Computed values

With r2SCAN with HSE06 band edges, we obtain for Sn on Ga's site in GaAl3P4 (space group P-43m) (an ordered alloy) (remark: this method missed its lab check) a highest stable charge of 1 e and a lowest stable charge of 0.00 e.
With r2SCAN with HSE06 band edges, we obtain for Cu on Hf's site in HfSiO4 (space group I41/amd) (remark: this method missed its lab check) a highest stable charge of 1 e and a lowest stable charge of -3 e.
Calculations on Zn incorporated on the Zr sublattice (Zn<sub>Zr</sub>) in HfO<sub>4</sub>Zr (space group P2<sub>1</sub>) (alloy with ordered site occupancies) with DD-RSH-CAM (remark: a further charge may be stable) yield a highest stable charge of 0.00 e and a lowest stable charge of -2 e.
Calculations on Si on Sb's site in GaAlSb2 (space group P-4m2) (an ordered alloy) with HSE06 (remark: not checked against measurements) yield a highest stable charge of 0.00 e and a lowest stable charge of -1 e.
Calculations on an interstitial Ar atom (Ar<sub>i</sub>) in ferroelectric LiNbO<sub>3</sub> (space group R3c) with HSE06 (remark: the carriers may be the host's own; a lower state may be missing; the guest may have taken a host atom's site; a further charge may be stable; this method missed its lab check) yield a highest stable charge of 4 e and a lowest stable charge of 0.00 e.
Calculations on C incorporated on the N sublattice (C<sub>N</sub>) in Al<sub>7</sub>GaN<sub>8</sub> (space group Cm) (ordered alloy, lattice site 2a, coordination shell Al ×3, Ga ×1 at avg. 1.91 Å) with DD-RSH-CAM (remark: a further charge may be stable; this method missed its lab check) yield a highest stable charge of 5 e and a lowest stable charge of -1 e.
Calculations on an interstitial F atom (F<sub>i</sub>) in bixbyite Dy<sub>2</sub>O<sub>3</sub> with r2SCAN with HSE06 band edges (remark: a lower state may be missing) yield a highest stable charge of 1 e.
With DD-RSH-CAM, we obtain for As incorporated on the Sb sublattice (As<sub>Sb</sub>) in orthorhombic Sb<sub>2</sub>Se<sub>3</sub> (4c Wyckoff site, 5 Se neighbors, mean distance 2.84 Å) (remark: a charge may not be stable; a further charge may be stable) a highest stable charge of 2 e and a lowest stable charge of 0.00 e.
With HSE06, we obtain for Re on Zr's site in Pb2ZrTiO6 (space group R3m) a highest stable charge of 3 e and a lowest stable charge of -2 e.
Calculations on Se on F's site in alpha-AlF3 (space group R-3c) with HSE06 (remark: the carriers may be the host's own; a charge may not be stable; not checked against measurements) yield a highest stable charge of 5 e.
Calculations on an interstitial Li atom (Li<sub>i</sub>) in Al<sub>7</sub>N<sub>8</sub>Sc (space group Cm) (alloy with ordered site occupancies) with r2SCAN with HSE06 band edges (remark: a lower state may be missing; a further charge may be stable) yield a highest stable charge of 1 e and a lowest stable charge of 0.00 e.
With HSE06, we obtain for an interstitial C atom (C<sub>i</sub>) in CdMg<sub>3</sub>Te<sub>4</sub> (space group P-43m) (alloy with ordered site occupancies) (remark: a lower state may be missing; a charge may not be stable; this method missed its lab check) a highest stable charge of 3 e.